Calculated properties

Calculations on a two-dimensional crystal of InGaSe2 (#186) (1 layer) with PBE+D3(BJ) yield a cleaving energy of 0.30 J/m^2.